Calculated properties

Within ωB97M-V/SMD//B3LYP-D4, the aqueous oxidation of the Si-Si bond of SiH2(SiH3)-SiH3 (a cluster model of silicon) by HO2⁻ (no further explicit waters, etchant at 1 mol/L, multistep oxidation) (remark: this method missed its lab check; no saddle was found, so a constrained structure stands in for it; with so few waters the separated reactants lie too high, so the etchant seems too reactive) is found to have an electronic energy of the Si–O bond-forming first transition state with respect to the separated reactants of -12.8 kJ mol⁻¹.
the aqueous-phase scission of the Si-C linkage by F⁻ in the SiF$_{3}$-CH$_{3}$ cluster representing a low-κ organosilicate dielectric (associative attack at 1 molar etchant, with 6 more water molecules included explicitly) was studied in ωB97M-V/SMD//B3LYP-D4 (remark: this method missed its lab check; no saddle was found, so a constrained structure stands in for it), where its electronic energy of the Si–F bond-forming first transition state with respect to the separated reactants equals -13.1 kJ mol⁻¹.
InCl$_{2}$(H$_{2}$O)–AsH$_{2}$ + H$_{3}$O⁺(aq) (In–As acid hydrolysis, InAs cluster model) (3 additional explicit water molecules, 1 M etchant, hydrolysis) was studied in ωB97M-V/SMD//B3LYP-D4 (remark: this method missed its lab check; includes the metal's uptake of water; the metal may hold too few waters), where its electronic energy of the first transition state relative to the separated reactants (2 H transfers) equals 13.9 kJ/mol.
Within ωB97M-V/SMD//B3LYP-D4, H$_{3}$O⁺-mediated hydrolysis of the P–O bond of PH(O)(OCH$_{2}$CH$_{3}$)-OCH$_{2}$CH$_{3}$ in water (associative attack at 1 molar etchant, with 3 more water molecules included explicitly) (remark: this method missed its lab check; probably too high, as the hydronium must stay beside the bond) is found to have an electronic energy of the first transition structure (P–O formation accompanied by 2 H transfers) measured from the reactants at infinite separation of 43.2 kJ mol⁻¹ and an E$_{elec}$ of the P–O cleavage/H-transfer transition state TS3 relative to the sum of the isolated reactant energies of 28.1 kJ mol⁻¹.
Si–N bond scission by H$_{3}$PO$_{4}$ in water for the SiH$_{3}$–NHSiH$_{3}$ cluster model of H-rich SiN_x or polysilazane (associative attack at 1 molar etchant, with 3 more water molecules included explicitly) was studied in ωB97M-V/SMD//B3LYP-D4 (remark: this method missed its lab check; no saddle was found, so a constrained structure stands in for it), where its electronic energy of the Si–O bond-forming first transition state with respect to the separated reactants equals -20.8 kJ mol⁻¹.
hydrolytic cleavage of the silicon–oxygen bond of the SiO$_{2}$ model compound SiF$_{3}$-OSiH$_{3}$ by H2O in an aqueous medium (pure water, 2 explicit water molecules added, via the associative pathway) was studied in ωB97M-V/SMD//B3LYP-D4 (remark: this method missed its lab check; no saddle was found, so a constrained structure stands in for it), where its electronic energy of the Si–O bond-forming first transition state with respect to the separated reactants equals -21.6 kJ mol⁻¹.